{"formula": "h-magnesia", "observed": "MgO (Fm-3m): formation enthalpy = -601.7 kJ/mol (298.15 K, coarse-grained)", "xc": "DFT-PBEsol", "formation energy [eV/atom]": -2.70}
{"formula": "Bi₂Sb₂SeTe₅", "sg": "Pm", "xc": "PET-OMAD-S+D3(BJ) (machine-learned potential)", "formation energy [eV/atom]": -0.19}
{"formula": "AgCu₂Sn", "sg": "Ama2", "xc": "PET-OMat-S (machine-learned potential)", "formation energy [eV/atom]": 0.05}
{"formula": "Ga₂SeTe", "sg": "P6₃mc", "xc": "PET-MAD-S 1.6+D3(BJ) (machine-learned potential)", "formation energy [eV/atom]": -0.54}
{"formula": "HfIrSi2", "sg": "Pmn21", "xc": "SevenNet-0 (machine-learned potential)", "formation energy [eV/atom]": -0.66}
{"formula": "Fe₆Ge₄Li", "sg": "R3̄m", "xc": "DFT-PBEsol", "formation energy [eV/atom]": -0.22}
{"formula": "Ge₃Si₅", "sg": "Cm", "xc": "DFT (r2SCAN)", "remark": "doubtful: it includes the strain energy of another functional's geometry", "formation energy [eV/atom]": 0.13}
{"formula": "MgO₅Sn₂", "sg": "Cmcm", "xc": "PBE+D3(BJ)", "remark": "doubtful: it includes the strain energy of another functional's geometry", "formation energy [eV/atom]": -1.86}
{"formula": "quartz (silicon dioxide)", "sg": "P3₁21", "observed": "formation enthalpy = -910.86 kJ/mol, or -3.1468 eV/atom (trigonal, 298 K)", "xc": "PW91", "remark": "doubtful: it includes the strain energy of another functional's geometry", "formation energy [eV/atom]": -2.87}
{"formula": "Al₂Ga₅InP₆Sb₂", "sg": "Pm", "xc": "DFT-PBEsol", "formation energy [eV/atom]": -0.27}
{"formula": "Pb8SnSiGe2", "sg": "I4/mmm", "xc": "SevenNet-l3i5 (machine-learned potential)", "formation energy [eV/atom]": 0.17}
{"formula": "CdMg₂O₆Zn₃", "sg": "P3m1", "xc": "DFT-PBEsol", "formation energy [eV/atom]": -1.76}
{"formula": "BaO₆SnSrTi", "sg": "Pmm2", "xc": "MACE-MPA-0 (machine-learned potential)", "formation energy [eV/atom]": -2.79}
{"formula": "Nb₂SnV", "sg": "Ama2", "xc": "DFT (r2SCAN)", "formation energy [eV/atom]": -0.15}
{"formula": "Br₃Cl₃Cs₂Pb₂", "sg": "Amm2", "xc": "SCAN", "remark": "doubtful: it includes the strain energy of another functional's geometry", "formation energy [eV/atom]": -1.66}
{"formula": "CN₄Zr₅", "sg": "C2/m", "xc": "WC", "remark": "doubtful: it includes the strain energy of another functional's geometry", "formation energy [eV/atom]": -1.96}